Formula  Space group  Case  Functional  Remark  Result
Cd<sub>3</sub>SSe<sub>2</sub>  P3m1, #156  -  GW (G₀W₀@LDA)  -  calculated min. direct gap 1.000 eV
NaKNb<sub>2</sub>O<sub>6</sub>  R3, #146  under 2 GPa  PBEsol  -  effective mass of electrons 0.66 m₀
CdZnSn<sub>2</sub>O<sub>6</sub>  R3, #146  -  PBE  doubtful  direction-averaged hole mass m<sub>h</sub> (harmonic mean) 2.895 m₀
ScB4N5  R3m  on the lattice of AlB4N5  PBEsol  -  calculated min. direct gap 2.514 eV